Relaxed structures from a DFT study of B on Si's site at the C core of the 30° Shockley partial in SiC (F-43m)

They can include metastable forms and reference structures, such as a clean host or a free molecule. Learned potentials proposed many of the starting structures, and made any amorphous part.

The defect in the dipole's cell (BC288Si287, net moment 1 μB), relaxed in r2SCAN:
576
Lattice="16.4965 -15.1155 0.7512 15.6266 15.1155 -0.6638 0 0 12.3218" pbc="T T T"
C 9.609 7.22 -0.277
Si 20.342 5.348 -0.165
C 20.323 7.226 -0.168
Si 11.404 7.849 -0.191
Si 22.093 7.862 -0.223
C 11.423 9.744 -0.169
Si 13.276 2.824 -0.097
Si 18.619 2.831 -0.082
C 13.225 4.709 -0.147
C 18.574 4.714 -0.124
Si 15.005 5.337 -0.124
C 14.987 7.223 -0.133
Si 16.768 7.851 -0.126
C 16.771 9.737 -0.099
Si 13.219 10.369 -0.106
Si 18.548 10.363 -0.116
C 18.566 12.248 -0.059
C 13.267 12.261 -0.034
Si 15.065 12.898 -0.012
Si 9.968 -2.216 0.18
Si 20.633 -2.189 0.175
C 22.521 -5.339 0.314
C 24.322 -2.763 0.332
Si 8.256 -4.815 0.376
Si 24.316 -4.685 0.385
C 8.278 -3 0.384
C 6.464 -5.39 0.462
Si 4.702 -2.229 0.563
Si 26.149 -2.175 0.653
C 4.699 -0.327 0.702
Si 3.021 0.325 0.764
C 31.679 -0.321 0.851
Si 29.926 0.319 0.9
C 3.234 2.214 0.919
C 26.303 -0.286 0.956
Si 5.062 2.818 0.979
Si 26.523 2.896 1.139
C 5.101 4.709 1.056
C 26.545 4.768 1.172
Si 6.913 5.298 1.176
Si 8.71 7.866 1.236
C 7.315 -0.532 1.328
C 8.777 2.14 1.312
C 24.752 2.349 1.258
C 10.525 4.696 1.323
Si 22.995 5.389 1.289
C 22.984 7.256 1.3
Si 10.563 2.805 1.376
Si 21.273 2.846 1.401
C 15.904 4.709 1.424
C 21.237 4.729 1.366
Si 12.314 5.331 1.377
Si 17.678 5.339 1.416
C 12.304 7.222 1.363
C 17.658 7.222 1.409
Si 19.432 7.85 1.383
Si 14.092 7.85 1.405
C 14.105 9.74 1.434
C 19.429 9.73 1.406
C 23.088 -0.31 1.489
Si 8.971 0.272 1.484
Si 19.6 0.32 1.546
C 14.179 2.195 1.465
C 19.517 2.205 1.463
Si 15.951 2.824 1.469
Si 15.891 10.369 1.452
C 15.93 12.259 1.516
Si 17.715 12.895 1.507
C 12.486 -0.323 1.579
C 17.844 -0.318 1.576
Si 14.259 0.311 1.559
Si 24.727 0.529 1.592
C 14.4 -12.9 1.695
Si 16.184 -12.27 1.675
C 16.231 -10.38 1.732
Si 18.018 -9.754 1.743
C 14.446 -5.344 1.748
Si 16.22 -4.718 1.733
C 16.172 -2.833 1.68
Si 12.598 -2.205 1.687
Si 17.942 -2.203 1.677
Si 12.69 -9.733 1.781
C 12.69 -7.852 1.797
C 18.032 -7.863 1.763
Si 14.465 -7.228 1.764
Si 19.821 -7.24 1.797
C 19.812 -5.348 1.777
Si 10.881 -4.72 1.805
Si 21.599 -4.716 1.825
C 10.84 -2.828 1.751
C 21.558 -2.825 1.76
Si 23.335 -2.16 1.783
C 23.42 -7.9 1.911
Si 9.137 -7.247 1.901
C 9.125 -5.381 1.916
Si 7.36 -2.328 1.882
C 25.221 -5.336 1.961
Si 5.573 -4.766 2.017
Si 27.026 -4.729 2.111
C 5.584 -2.895 2.052
C 27.065 -2.835 2.188
Si 5.763 0.272 2.166
Si 28.883 -2.216 2.266
C 2.173 -0.325 2.296
Si 0.431 0.317 2.338
C 29.029 -0.321 2.42
Si 27.296 0.325 2.506
C 5.982 2.151 2.516
C 27.378 2.227 2.648
Si 25.662 5.388 2.735
Si 7.814 2.739 2.778
Si 23.891 2.949 2.827
C 7.814 4.657 2.762
C 23.877 4.801 2.818
Si 9.607 5.316 2.836
C 9.609 7.225 2.804
C 22.164 2.225 2.941
C 13.22 4.706 2.934
Si 20.343 5.349 2.914
C 14.988 7.223 2.948
C 20.324 7.23 2.911
Si 11.404 7.852 2.889
Si 22.095 7.867 2.857
C 11.42 9.749 2.913
Si 22.224 0.332 3.039
C 11.481 2.184 2.957
C 16.856 2.197 3.019
Si 13.265 2.819 2.984
Si 18.619 2.831 2.997
C 18.575 4.715 2.955
Si 15.003 5.335 2.957
Si 16.769 7.851 2.954
C 16.776 9.74 2.981
Si 13.216 10.371 2.976
Si 18.557 10.367 2.964
C 18.596 12.258 3.018
C 15.178 -0.319 3.108
C 20.486 -0.311 3.114
Si 11.568 0.302 3.107
Si 16.938 0.312 3.098
C 13.258 12.263 3.05
Si 15.055 12.898 3.071
C 17.057 -12.902 3.206
Si 18.854 -12.272 3.218
C 13.504 -2.835 3.23
C 18.854 -2.833 3.243
Si 15.266 -2.204 3.204
C 9.778 -0.342 3.164
Si 13.528 -12.263 3.255
C 13.567 -10.372 3.306
C 18.906 -10.382 3.285
Si 20.704 -9.765 3.338
Si 15.347 -9.747 3.282
C 15.354 -7.858 3.301
Si 11.8 -7.227 3.348
Si 17.136 -7.234 3.3
C 11.781 -5.346 3.334
C 17.121 -5.346 3.283
Si 13.549 -4.718 3.286
Si 18.902 -4.72 3.299
Si 9.941 -2.214 3.299
Si 20.63 -2.196 3.26
C 10.032 -7.864 3.414
C 20.723 -7.868 3.352
Si 22.52 -7.247 3.425
C 22.524 -5.336 3.393
C 24.331 -2.752 3.408
C 6.455 -5.375 3.542
Si 8.22 -4.742 3.464
Si 24.319 -4.681 3.463
C 8.184 -2.832 3.475
Si 4.76 -2.244 3.64
Si 26.179 -2.186 3.731
C 4.924 -0.351 3.748
Si 3.132 0.304 3.825
C 31.649 -0.322 3.941
C 26.419 -0.318 4.049
Si 29.902 0.319 3.993
Si 24.774 0.528 3.957
C 3.256 2.2 3.994
Si 5.07 2.81 4.055
C 5.105 4.708 4.132
Si 26.537 2.904 4.225
C 24.781 2.343 4.344
C 26.551 4.774 4.254
Si 6.908 5.315 4.262
Si 8.71 7.871 4.317
C 8.751 2.126 4.408
C 10.519 4.692 4.406
C 21.235 4.73 4.446
Si 22.993 5.393 4.376
C 12.304 7.221 4.442
C 22.983 7.259 4.38
C 14.184 2.196 4.541
C 19.513 2.205 4.542
Si 10.552 2.796 4.463
Si 15.954 2.826 4.547
Si 21.269 2.847 4.483
C 15.906 4.711 4.504
Si 12.312 5.329 4.458
Si 17.679 5.339 4.495
C 17.658 7.223 4.489
Si 14.093 7.85 4.485
Si 19.433 7.849 4.464
C 14.106 9.74 4.513
C 19.428 9.729 4.489
Si 15.893 10.369 4.53
C 12.526 -0.325 4.643
C 23.197 -0.274 4.594
Si 14.279 0.31 4.628
Si 19.588 0.32 4.634
C 15.934 12.26 4.59
Si 17.72 12.896 4.579
C 17.834 -0.318 4.657
C 14.393 -12.9 4.778
Si 16.178 -12.268 4.757
C 16.229 -10.378 4.814
Si 18.017 -9.75 4.824
C 18.033 -7.86 4.844
Si 14.465 -7.226 4.846
C 14.444 -5.342 4.83
Si 16.218 -4.717 4.814
C 10.853 -2.851 4.826
C 16.169 -2.832 4.761
C 21.575 -2.812 4.839
Si 12.606 -2.209 4.76
Si 17.938 -2.203 4.758
Si 8.924 0.261 4.798
Si 12.693 -9.728 4.863
C 12.69 -7.846 4.88
Si 19.823 -7.237 4.879
C 19.816 -5.343 4.857
Si 10.887 -4.731 4.881
Si 21.606 -4.709 4.905
Si 23.364 -2.142 4.87
C 23.418 -7.89 4.994
Si 9.136 -7.248 4.964
C 9.127 -5.384 4.964
C 25.219 -5.332 5.042
Si 5.573 -4.768 5.109
Si 7.336 -2.298 5.116
Si 27.024 -4.728 5.197
C 5.576 -2.901 5.162
C 27.06 -2.835 5.283
C 2.195 -0.323 5.339
Si 28.876 -2.209 5.355
Si 0.445 0.316 5.394
Si 5.716 0.29 5.386
C 29.003 -0.315 5.524
Si 27.248 0.338 5.607
C 5.957 2.177 5.608
C 7.341 -0.488 5.684
C 27.377 2.232 5.735
C 7.81 4.67 5.844
Si 25.657 5.392 5.816
Si 7.801 2.758 5.866
Si 23.896 2.909 5.896
C 23.881 4.781 5.893
Si 9.607 5.322 5.917
C 9.61 7.228 5.885
Si 22.093 7.863 5.938
C 11.504 2.188 6.033
C 22.161 2.227 6.016
C 13.226 4.712 6.014
C 18.575 4.715 6.036
Si 15.007 5.339 6.036
Si 20.343 5.348 5.995
C 14.989 7.225 6.028
C 20.323 7.227 5.992
Si 11.406 7.853 5.97
Si 16.769 7.852 6.035
C 11.424 9.748 5.992
Si 18.55 10.363 6.045
Si 22.258 0.344 6.101
C 16.857 2.198 6.1
Si 13.277 2.827 6.061
Si 18.62 2.831 6.078
C 16.773 9.738 6.062
Si 13.22 10.371 6.055
C 18.57 12.248 6.1
C 13.268 12.262 6.128
Si 15.067 12.899 6.15
C 15.177 -0.317 6.195
C 20.502 -0.305 6.177
Si 11.669 0.303 6.18
Si 16.937 0.312 6.181
C 17.061 -12.903 6.28
Si 13.527 -12.263 6.34
Si 18.859 -12.275 6.293
C 13.5 -2.832 6.315
C 18.857 -2.83 6.32
Si 15.265 -2.202 6.287
Si 20.633 -2.189 6.335
C 9.975 -0.358 6.259
C 13.567 -10.372 6.387
C 18.907 -10.384 6.361
Si 20.705 -9.769 6.417
Si 15.347 -9.747 6.363
C 15.356 -7.858 6.381
C 20.723 -7.871 6.433
Si 11.797 -7.223 6.433
Si 17.137 -7.233 6.38
C 11.774 -5.34 6.424
C 17.122 -5.345 6.363
Si 13.546 -4.715 6.369
Si 18.904 -4.718 6.379
Si 9.988 -2.244 6.385
C 10.023 -7.848 6.497
Si 22.519 -7.247 6.509
C 22.522 -5.337 6.476
Si 8.253 -4.81 6.535
Si 24.316 -4.684 6.546
C 8.274 -2.99 6.534
C 24.322 -2.762 6.493
C 6.464 -5.388 6.622
Si 4.708 -2.233 6.722
Si 26.149 -2.174 6.814
C 4.738 -0.337 6.841
Si 3.049 0.319 6.918
C 31.681 -0.321 7.014
C 26.302 -0.285 7.118
Si 29.927 0.319 7.063
C 3.238 2.21 7.08
Si 5.062 2.817 7.141
C 5.101 4.71 7.221
Si 26.523 2.897 7.3
C 26.545 4.769 7.333
C 7.381 -0.493 7.429
C 24.752 2.349 7.419
Si 6.91 5.306 7.352
Si 8.71 7.868 7.4
C 8.795 2.15 7.462
Si 10.575 2.814 7.534
C 10.53 4.703 7.483
C 21.238 4.731 7.527
Si 12.318 5.336 7.537
Si 22.996 5.392 7.45
C 12.307 7.226 7.523
C 22.985 7.261 7.461
Si 19.436 7.854 7.544
C 23.088 -0.31 7.65
C 14.189 2.199 7.624
C 19.518 2.206 7.623
Si 15.958 2.828 7.628
Si 21.273 2.848 7.561
C 15.908 4.713 7.585
Si 17.681 5.342 7.576
C 17.661 7.226 7.57
Si 14.095 7.853 7.566
C 14.107 9.743 7.595
C 19.434 9.735 7.567
Si 15.894 10.371 7.613
C 17.846 -0.317 7.736
Si 9.018 0.286 7.731
Si 14.29 0.314 7.727
Si 19.601 0.321 7.706
C 15.934 12.261 7.677
Si 17.722 12.895 7.668
Si 16.184 -12.27 7.837
C 16.174 -2.832 7.84
Si 17.943 -2.202 7.837
C 12.538 -0.321 7.753
Si 24.727 0.53 7.753
C 14.401 -12.9 7.857
C 16.231 -10.38 7.894
Si 18.018 -9.754 7.905
Si 12.69 -9.733 7.942
C 18.032 -7.863 7.924
Si 14.465 -7.228 7.925
C 14.446 -5.344 7.908
C 19.812 -5.347 7.938
Si 16.22 -4.717 7.894
C 10.85 -2.829 7.945
C 21.557 -2.825 7.921
Si 12.611 -2.204 7.856
Si 23.334 -2.16 7.944
C 12.691 -7.851 7.958
Si 19.821 -7.239 7.959
Si 10.885 -4.717 7.981
Si 21.599 -4.715 7.987
Si 7.364 -2.291 8.016
C 23.419 -7.895 8.08
Si 9.136 -7.239 8.064
C 9.125 -5.367 8.08
C 25.221 -5.334 8.123
Si 5.579 -4.758 8.178
C 5.595 -2.886 8.211
Si 27.026 -4.728 8.272
C 27.066 -2.834 8.35
Si 5.807 0.273 8.294
Si 28.883 -2.216 8.427
C 2.192 -0.325 8.452
Si 0.442 0.316 8.496
C 29.028 -0.321 8.581
Si 27.296 0.325 8.667
C 5.996 2.148 8.671
C 27.378 2.227 8.809
Si 7.84 2.706 8.945
C 7.823 4.639 8.931
Si 25.662 5.39 8.896
Si 23.891 2.95 8.988
C 23.878 4.803 8.979
Si 9.61 5.312 8.997
C 9.61 7.222 8.966
Si 22.098 7.875 9.018
C 11.504 2.192 9.113
C 22.165 2.226 9.102
Si 13.279 2.827 9.142
C 13.227 4.712 9.094
C 18.577 4.718 9.116
Si 15.008 5.339 9.117
Si 20.346 5.353 9.075
C 14.991 7.226 9.109
C 20.327 7.235 9.072
Si 11.404 7.852 9.05
Si 16.772 7.854 9.115
C 11.421 9.749 9.074
C 16.78 9.743 9.142
Si 13.216 10.371 9.137
Si 18.561 10.37 9.125
Si 22.224 0.333 9.2
C 16.86 2.2 9.18
Si 18.622 2.833 9.158
C 13.259 12.263 9.211
C 18.603 12.262 9.179
Si 15.057 12.898 9.231
C 15.194 -0.317 9.277
C 20.486 -0.31 9.275
Si 11.622 0.314 9.263
Si 16.948 0.314 9.263
C 17.06 -12.903 9.367
Si 13.528 -12.263 9.416
Si 18.857 -12.275 9.378
C 18.906 -10.384 9.446
Si 15.346 -9.747 9.443
C 17.121 -5.345 9.444
Si 13.554 -4.719 9.449
C 13.514 -2.836 9.395
C 18.855 -2.832 9.404
Si 15.274 -2.203 9.368
Si 20.63 -2.195 9.421
C 9.822 -0.278 9.405
C 13.567 -10.373 9.466
Si 20.704 -9.765 9.5
C 15.355 -7.858 9.461
C 20.723 -7.868 9.514
Si 11.803 -7.229 9.511
Si 17.136 -7.233 9.46
C 11.787 -5.351 9.5
Si 18.902 -4.719 9.46
Si 9.952 -2.173 9.49
C 10.033 -7.86 9.575
Si 22.519 -7.246 9.59
C 22.523 -5.334 9.556
Si 8.222 -4.715 9.626
Si 24.319 -4.681 9.625
C 8.187 -2.78 9.634
C 24.331 -2.752 9.569
C 6.461 -5.363 9.703
Si 4.773 -2.241 9.8
Si 26.179 -2.186 9.892
C 4.959 -0.349 9.902
Si 3.148 0.303 9.982
C 31.652 -0.322 10.097
Si 24.773 0.528 10.118
C 26.419 -0.318 10.21
Si 29.905 0.319 10.152
C 3.264 2.198 10.154
Si 5.079 2.809 10.208
C 5.108 4.705 10.291
Si 26.537 2.904 10.385
C 26.551 4.774 10.414
Si 6.915 5.301 10.425
C 24.781 2.343 10.505
Si 22.994 5.395 10.537
C 22.984 7.261 10.541
Si 8.709 7.866 10.478
C 8.801 1.979 10.579
Si 10.571 2.782 10.626
Si 21.269 2.848 10.645
C 10.518 4.68 10.565
C 21.236 4.732 10.607
Si 12.314 5.324 10.618
C 12.302 7.218 10.603
Si 14.092 7.849 10.645
Si 19.434 7.851 10.625
C 14.187 2.198 10.704
C 19.514 2.206 10.704
Si 15.957 2.827 10.708
C 15.907 4.712 10.665
Si 17.681 5.341 10.657
C 17.659 7.224 10.651
C 14.106 9.739 10.673
C 19.429 9.731 10.652
Si 15.893 10.369 10.691
Si 17.722 12.896 10.739
C 12.538 -0.323 10.808
C 17.837 -0.317 10.823
C 23.197 -0.274 10.755
Si 14.288 0.312 10.795
Si 19.59 0.321 10.797
B 9.319 0.407 10.768
C 15.934 12.26 10.751
C 14.394 -12.9 10.938
Si 16.179 -12.269 10.917
C 16.172 -2.832 10.924
Si 12.614 -2.208 10.923
Si 17.941 -2.202 10.921
C 16.229 -10.378 10.974
Si 18.016 -9.75 10.985
Si 12.694 -9.73 11.024
C 18.032 -7.86 11.004
C 12.692 -7.85 11.041
Si 14.466 -7.227 11.007
Si 19.822 -7.236 11.04
C 14.447 -5.344 10.992
C 19.816 -5.343 11.018
Si 10.891 -4.731 11.041
Si 16.22 -4.717 10.976
C 10.863 -2.853 10.986
C 21.574 -2.811 11.001
Si 23.364 -2.142 11.031
Si 9.137 -7.243 11.122
C 9.128 -5.375 11.122
Si 21.606 -4.708 11.067
C 23.42 -7.898 11.155
C 25.219 -5.335 11.204
Si 5.575 -4.766 11.272
C 5.577 -2.899 11.325
Si 7.348 -2.288 11.301
Si 27.024 -4.729 11.358
C 27.06 -2.836 11.443
Si 28.876 -2.21 11.515
C 2.196 -0.322 11.494
Si 0.445 0.316 11.55
Si 5.683 0.315 11.567
C 29.004 -0.315 11.683
Si 27.249 0.337 11.767
C 5.966 2.178 11.765
C 27.377 2.231 11.895
Si 7.834 2.692 12.012
C 7.82 4.632 11.992
Si 25.657 5.391 11.975
C 7.142 -0.605 12.109
Si 23.896 2.908 12.056
C 23.881 4.781 12.054
Si 9.605 5.309 12.076
C 9.854 -0.301 12.233
C 11.506 2.189 12.198
C 22.161 2.226 12.177
C 20.503 -0.305 12.339
Si 11.621 0.305 12.312
Si 16.935 0.312 12.346
Si 22.258 0.343 12.263
C 16.855 2.197 12.263
C 17.062 -12.903 12.44
Si 15.265 -2.203 12.449
C 15.173 -0.318 12.361
Si 13.527 -12.264 12.5
Si 18.86 -12.274 12.452
C 13.567 -10.373 12.548
C 18.908 -10.384 12.519
Si 15.347 -9.747 12.524
C 15.356 -7.859 12.542
Si 17.137 -7.233 12.541
C 17.123 -5.345 12.524
Si 13.547 -4.717 12.53
Si 18.904 -4.718 12.541
C 13.501 -2.833 12.477
C 18.858 -2.831 12.483
Si 20.706 -9.77 12.575
C 20.723 -7.872 12.592
Si 11.798 -7.226 12.592
C 11.777 -5.345 12.58
C 10.024 -7.849 12.654
Si 22.519 -7.249 12.667
